First-principles data

- loss of one I atom from adsorbed BI2 to the Cu(111) surface, leaving BI* and I*: rev-vdW-DF2 (remark: not checked against measurements) reaction energy E_rxn, non-interacting separate adsorbates -0.61 eV